Calculated properties

Sr2C6P (P-3m1, #164); linear response in PBEsol; total EPC strength 0.29